DFT results

Within r2SCAN+rVV10, the (1 0 1) Ba₂TeF₂ surface in I4/mmm, no. 139 (terminated by Ba over F, from the bulk band edges) is found to have a conduction band minimum below the vacuum level of 0.0 eV.
the (1 0 0) AuSnAs surface in C2, no. 5 (terminated by As over Sn) was studied in r2SCAN+rVV10, where its surface formation energy equals 0.7 J m⁻².
A pair made of an Y atom occupying a Ti lattice site and a vacancy on the O sublattice (YTi–VO) in anatase TiO₂ was studied in hybrid DFT (HSE06) (remark: Y_Ti–v_O(+1) is lower with its parts further apart), where its binding energy (energy cost of separating the pair) for (Y(Ti)–V(O))⁺¹ formed from Y(Ti)⁻¹ + V(O)⁺² equals 0.12 eV.
Within r2SCAN with HSE06 band edges, N on O's site in Ca2MgWO6 in P21/c (site 4e at 0.26 0.72 0.45) (remark: further charges may be stable) is found to have a zero-phonon line for electron capture in charge state 0 of 2.88 eV, a lattice reorganization energy λ (e⁻ capture, initial q = 0) of 1.45 eV, a mean energy of the phonons coupled to electron capture by a center of charge 0 of 56 meV, a lower bound on the HR factor for electron capture at charge 0 of 25.8, a classical barrier for electron capture by multiphonon emission at a center of charge 0 of 0.35 eV and a peak photon energy emitted if electron capture by the 0 charge state is radiative of 1.43 eV.
the (1 1 0) Sr₂CuGe₂O₇ surface in P4̄2₁m, no. 113 (terminated by GeO over 2 O, from the bulk band edges) was studied in DFT (r2SCAN), where its conduction band minimum below the vacuum level equals 4.5 eV.
Within r2SCAN+U, the (1 0 1) Ca₆MoO₈ surface in I4/mmm, no. 139 (terminated by a half layer of Ca over O) is found to have an outward displacement of the outermost Ca atoms relative to the slab centre of -0.21 Å.
A Zn atom occupying a Ga lattice site (ZnGa) in wurtzite GaN in P6₃mc, no. 186 was studied in r2SCAN with HSE06 band edges (remark: further charges may be stable), where its no. of unpaired e⁻ (charge 0) equals 1 and its no. of unpaired e⁻ (charge -1) equals 0.00.
Within hybrid DFT (HSE06), the (0 0 1) BeCdSn₂P₄ surface in I4̄, no. 82 (terminated by a half layer of P over BeSn, from the bulk band edges) is found to have a conduction band minimum below the vacuum level of 4.1 eV.
the (0001) Zr₄O surface in R3̄, no. 148 (terminated by 3 Zr over O, 3 Zr and O) was studied in DFT (r2SCAN), where its outward displacement of the outermost Zr atoms relative to the slab centre equals -0.08 Å.
A substitutionally disordered alloy of Be₀.₉₆₇V₀.₀₃₃Te in F4̄3m, no. 216 was studied in DFT (r2SCAN), where its alloy formation energy relative to the end members equals 11.7 meV per atom, its regular-solution interaction parameter equals 0.725 eV per shared site, its spin magnetisation per atom equals 0.05 μB/atom, its calculated density equals 5.00 g/cm^3 and its deviation from Vegard's law, (V − V_Vegard)/V_Vegard equals 0.2 %.
Within DFT (r2SCAN), the (001) surface of Ni4Sn3Sb in Pmm2 (ending in Sn over 2 Ni and Sb) is found to have a vacuum work function of 4.4 eV.
Interstitial H in TaI2Cl3 in P-1 was studied in hybrid DFT (HSE06), where its trap level Et − Ev (+1/0) equals 1.68 eV, its trap depth Ec − Et (+1/0) equals 0.77 eV, its trap level Et − Ev (0/−1) equals 2.09 eV and its trap depth Ec − Et (0/−1) equals 0.35 eV.
Within DFT (r2SCAN), the Ir–Sb antisite pair in ullmannite-type IrSbS (charge: 0) is found to have a ΔE for site exchange of a nearby atom pair of 5.42 eV.
Within r2SCAN+U, the (10-12) surface of SrMgCoF6 in P-31c (ending in 2 F over 2 F and MgCo) is found to have an energy of occupied surface states above the valence band maximum of 0.25 eV and a direction-averaged surface stress (tensile positive) of 0.7 N/m.
Within r2SCAN+rVV10 with HSE06 band edges, a Li atom occupying a Sr lattice site (LiSr) in Sr₂AlGeP in P2₁/m, no. 11 (site 2e, (x, y, z) = (0.18, 0.25, 0.4), μ limit with the lowest defect E_form) is found to have an E_form (EF at midgap) of 1.63 eV.
A neutral Sn vacancy in PbSnTe2 in R-3m (Sn-rich) was studied in r2SCAN+rVV10, where its energy of formation equals 0.7 eV.
Within hybrid DFT (HSE06), a Sr atom occupying an Ag lattice site (SrAg) in Ag₃AuSeS in I2₁3, no. 199 (Wyck. 12b, frac. coords. 0.86 0 0.25) is found to have a trap level Et − Ev (+1/0) of 1.00 eV and a trap depth Ec − Et (+1/0) of 0.00 eV.
Within DFT (r2SCAN), the (110) surface of Zr3Ga2 in P4/mbm (ending in half a plane of Ga over Zr and, on the other side, ending in half a plane of Ga over Zr2Ga2) is found to have a surface energy averaged over both terminations of 2.04 J m⁻² and an isotropic part of the mean tensile surface stress of 1.2 N/m.
A Si atom occupying an Al lattice site (SiAl) in InGaAlSb₃ in Imm2, no. 44 was studied in r2SCAN+rVV10 with HSE06 band edges, where its trap level Et − Ev (+1/0) equals 0.94 eV and its trap depth Ec − Et (+1/0) equals 0.01 eV.
the (1 1 2) YNiGa₄ surface in Cmcm, no. 63 (terminated by Ga over Ni) was studied in DFT (r2SCAN), where its outward displacement of the outermost Ga atoms relative to the slab centre equals -0.09 Å.
Within DD-RSH-CAM, a N atom occupying an O lattice site (NO) in ScIn(BO₃)₂ in R3̄, no. 148 is found to have a trap level Et − Ev (0/−1) of 4.24 eV and a trap depth Ec − Et (0/−1) of 3.40 eV.
A N atom occupying an O lattice site (NO) in BaSbO(BO₃) in Pnma, no. 62 (defect on 8d at 0.21, 0.51, 0.39, under the growth conditions where it forms most easily) was studied in r2SCAN with HSE06 band edges, where its E_form (EF at midgap) equals 2.33 eV.
Within r2SCAN+rVV10, SbTe2 in P-3m1 is found to have a monolayer thickness t (top to bottom atomic plane) of 3.64 Å, a strain ε of the layer when freed from the bulk of -1.0 %, a bulk interlayer spacing of 6.48 Å and a min. interlayer contact length of 3.66 Å.
Within r2SCAN+U, a substitutionally disordered alloy of Sr₂V₀.₄₆₇Rh₀.₅₃₃O₄ in I4/mmm, no. 139 is found to have a mean first-shell distance R for V–O pairs of 1.89 Å and a mean first-shell distance R for Rh–O pairs of 2.01 Å.
In on Cd's site in Cu2CdSnS4 in Pmn21 was studied in r2SCAN with HSE06 band edges, where its trap level Et − Ev (+1/0) equals 1.12 eV and its trap depth Ec − Et (+1/0) equals 0.01 eV.
An In-vacancy complex (InSi–VSi) in c-Si was studied in hybrid DFT (HSE06), where its trap level Et − Ev (+1/0) equals 0.35 eV, its trap depth Ec − Et (+1/0) equals 0.79 eV, its trap level Et − Ev (0/−1) equals 0.60 eV, its trap depth Ec − Et (0/−1) equals 0.54 eV, its trap level Et − Ev (−1/−2) equals 1.11 eV and its trap depth Ec − Et (−1/−2) equals 0.04 eV.
The (102) surface of SrIrO4 in Pbcm (ending in O over O and O) was studied in DFT (r2SCAN), where its atom-projected moment m of the O atoms closest to the surface equals 0.30 μB and its atom-projected moment m of the Ir atoms closest to the surface equals 0.38 μB.
Within r2SCAN+rVV10 with HSE06 band edges, an interstitial H atom (Hᵢ) in Rb₂AgAs₃Se₆ in P2₁/c, no. 14 is found to have an emission bandwidth at 300 K for hole capture by a center of charge 0 of 0.36 eV.
Within DFT (r2SCAN), the (1 1 1̄) Be₂Si₂As₃P surface in C2, no. 5 (terminated by BeSiAsP over SiAs, from the bulk band edges) is found to have a conduction band minimum below the vacuum level of 4.2 eV.
A pair made of a Be atom occupying a Ga lattice site and a Zn atom occupying a Ga lattice site (BeGa–ZnGa) in CuAu-I ordered In₀.₅Ga₀.₅As in P4̄m2, no. 115 (ordered alloy structure) was studied in hybrid DFT (HSE06), where its spin magnetic moment in the -2 charge state equals 0 μB.
Within hybrid DFT (HSE06), As on Te's site next to a vacancy of Te in zinc-blende CdTe in F-43m (remark: the host may rearrange around As_Te(+1)) is found to have a binding energy (energy cost of separating the pair) for Fermi energy at the valence band edge of 0.24 eV.
The (01-11) surface of La2TeS2 in P-3m1 (ending in S over La, from the bulk band edges) was studied in hybrid DFT (HSE06), where its conduction band minimum below the vacuum level equals 3.1 eV.